crystal, symmetry, system, functional, remark, energy of substitution [eV]
hexagonal W2N, "P6_3/mmc, hexagonal", "S substituting for N (S_N), substitution level 1/8", r2SCAN, -, 1.9
Hf4RhZn, P4/mmm, "Ti substituting for Hf (13-fold site), 1 in 16", OFR2, doubtful: it includes the strain energy of another functional's geometry, 0.2